Calculated properties

r²SCAN ΔSCF on r²SCAN+rVV10 geometries run on hydroxylated monoclinic ZrO2(-111) surface (4.5 bridging OH/nm²), surface Zr atom (bonded to 6 O, and to F of the adsorbate; 1.7 Å below the adsorbate-free surface's top heavy atom; one of 3 alike) beside reacted NF3 (split into NO (with O from the slab, with no bond to the surface) and 3 × F (on Zr)), surface concentration Γ = 0.75 nm⁻² (remark: its lab check passed, but had no case like this; other products may be lower; less sure for a transition metal in a compound) finished: core-level Zr 3d5/2 binding-energy shift (relative to the substrate's own line) = 0.25 eV, initial-state part of the Zr 3d5/2 shift (relative to the substrate's own line) = 0.01 eV, final-state (screening) part of the Zr 3d5/2 shift (relative to the substrate's own line) = 0.24 eV
RPBE ΔSCF on r²SCAN+rVV10 geometries run on pristine NiSi(010) in the Pnma setting with b as the smallest lattice parameter, Zr atom (bonded to 4 Cl, and to 2 Si and 3 Ni of the surface) of intact adsorbed ZrCl4, surface concentration Γ = 0.89 nm⁻² (remark: not checked against measurements; the thin slab distorts; the surface is metastable, as it has a lower form; a bond of the surface opens; less sure for a transition metal in a compound) finished: core-level Zr 3d5/2 binding-energy shift (relative to Zr bonded to 4 Cl in gaseous ZrCl4, after adding the adsorbate-free surface's work function) = -3.87 eV
RPBE ΔSCF on r²SCAN+rVV10 geometries run on bare RuAl(110), Zr atom (bonded to 4 Cl, and to Ru of the surface) of intact adsorbed ZrCl4, coverage 1.00 per nm² (remark: not checked against measurements; less sure for a transition metal in a compound) finished: core-level Zr 3d5/2 binding-energy shift (relative to Zr bonded to 4 Cl in gaseous ZrCl4, after adding the adsorbate-free surface's work function) = -4.32 eV
r²SCAN ΔSCF on r²SCAN+rVV10 geometries run on OH-terminated amorphous InGaZnO4 (6.9 OH nm⁻²), Zr atom (in C11H24N3Zr; bonded to 3 N and 5 C, and to O of the surface) of reacted ZrCp(NMe2)3 (turned into C11H24N3Zr (with H from the slab, on Ga and O)), surface concentration Γ = 0.86 nm⁻² (remark: not checked against measurements; one small patch, and a learned potential made the glass; the surface is metastable, as it has a lower form; other products may be lower; less sure for a transition metal in a compound) finished: core-level Zr 3d5/2 binding-energy shift (relative to Zr bonded to 3 N and 5 C in gaseous ZrCp(NMe2)3) = 1.05 eV, initial-state part of the Zr 3d5/2 shift (relative to Zr bonded to 3 N and 5 C in gaseous ZrCp(NMe2)3) = 1.88 eV, final-state (screening) part of the Zr 3d5/2 shift (relative to Zr bonded to 3 N and 5 C in gaseous ZrCp(NMe2)3) = -0.83 eV
PBEsol ΔSCF on r²SCAN+rVV10 geometries run on hydroxylated α-Al2O3(0001) surface with 15.3 bridging OH groups per nm², Zr atom (in Cl2Zr; bonded to 2 Cl, and to 4 O of the surface) of the adsorbed product of the step O-H* + O-ZrCl3* → (O)2ZrCl2* + HCl (earlier: ZrCl4 binds at O-H and loses Cl as HCl), surface concentration Γ = 0.73 nm⁻² (remark: not checked against measurements; the product may have lower forms; less sure for a transition metal in a compound) finished: core-level Zr 3d5/2 binding-energy shift (relative to Zr bonded to 4 Cl in gaseous ZrCl4) = -3.57 eV
PBEsol ΔSCF on r²SCAN+rVV10 geometries run on hydroxylated monoclinic HfO2(-111), with 2.3 terminal OH and 2.3 bridging OH per nm², Zr atom (in C6H18N3Zr; bonded to 3 N, and to 2 O of the surface) of the adsorbed product of the step O-H* + Zr(NMe2)4 → O-Zr(NMe2)3* + HNMe2, coverage 0.76 per nm² (remark: not checked against measurements; the product may have lower forms; less sure for a transition metal in a compound) finished: core-level Zr 3d5/2 binding-energy shift (relative to Zr bonded to 4 N in gaseous Zr(NMe2)4) = 0.52 eV
PBEsol ΔSCF on r²SCAN+rVV10 geometries run on dried amorphous SiO2, with strained, exposed Si and 1.4 free OH per nm², Zr atom (in Cl3Zr; bonded to 3 Cl, and to O of the surface) of reacted ZrCl4 (split into Cl3Zr (on O) and Cl (on Si)), coverage 0.69 per nm² (remark: not checked against measurements; one small patch, and a learned potential made the glass; the surface is metastable, as it has a lower form; other products may be lower; less sure for a transition metal in a compound) finished: core-level Zr 3d5/2 binding-energy shift (relative to Zr bonded to 4 Cl in gaseous ZrCl4) = -0.86 eV
PBEsol ΔSCF on r²SCAN+rVV10 geometries run on ZrN(100) (clean surface), surface Zr atom (bonded to 6 N; 2.3 Å below the surface's top heavy atom; one of 13 alike) (remark: its lab check passed, but had no case like this) finished: core-level Zr 3d5/2 binding-energy shift (relative to the substrate's own line) = -0.14 eV
r²SCAN ΔSCF on r²SCAN+rVV10 geometries run on adsorbate-free Mo (110) facet, Zr atom (bonded to 3 N and 5 C) of intact adsorbed ZrCp(NMe2)3, surface concentration Γ = 0.89 nm⁻² (remark: not checked against measurements; less sure for a transition metal in a compound) finished: core-level Zr 3d5/2 binding-energy shift (relative to Zr bonded to 3 N and 5 C in gaseous ZrCp(NMe2)3, after adding the adsorbate-free surface's work function) = -0.50 eV, initial-state part of the Zr 3d5/2 shift (relative to Zr bonded to 3 N and 5 C in gaseous ZrCp(NMe2)3, after adding the adsorbate-free surface's work function) = 2.23 eV, final-state (screening) part of the Zr 3d5/2 shift (relative to Zr bonded to 3 N and 5 C in gaseous ZrCp(NMe2)3, after adding the adsorbate-free surface's work function) = -2.73 eV
HSE06 ΔSCF on r²SCAN+rVV10 geometries run on OH/4H-SiC(0001) (1 OH on every top-layer Si), Zr atom (in C8H26N4Zr; bonded to 4 N, and to 3 O of the surface) of reacted Zr(NMe2)4 (turned into C8H26N4Zr (with H2 from the slab, on O)), surface concentration Γ = 1.02 nm⁻² (remark: not checked against measurements; an idealized termination; other products may be lower; less sure for a transition metal in a compound) finished: core-level Zr 3d5/2 binding-energy shift (relative to Zr bonded to 4 N in gaseous Zr(NMe2)4) = 0.99 eV
r²SCAN ΔSCF on r²SCAN+rVV10 geometries run on bare Si(100) slab with p(2×2) dimer buckling, Zr atom (bonded to 4 N, and to 2 Si of the surface) of intact adsorbed Zr(NMe2)4, surface concentration Γ = 0.85 nm⁻² (remark: not checked against measurements; less sure, as electrons probably drifted into a level that the hole pulls down; less sure for a transition metal in a compound) finished: core-level Zr 3d5/2 binding-energy shift (relative to Zr bonded to 4 N in gaseous Zr(NMe2)4) = 0.51 eV, final-state (screening) part of the Zr 3d5/2 shift (relative to Zr bonded to 4 N in gaseous Zr(NMe2)4) = -2.23 eV
RPBE ΔSCF on r²SCAN+rVV10 geometries run on gaseous methoxo(methyl)bis(methylcyclopentadienyl)zirconium (Zr(MeCp)2Me(OMe)), Zr atom (bonded to O and 11 C), free gas-phase molecule (remark: its lab check passed, but lacked some of these elements; less sure for a transition metal in a compound) finished: core-level Zr 3d5/2 binding-energy shift (relative to Zr bonded to 4 Cl in gaseous ZrCl4) = -3.40 eV